DFT results

Within SevenNet-l3i5 (machine-learned potential), Ca4PTaS8 (C2/m) is found to have an incompressibility of 53 GPa.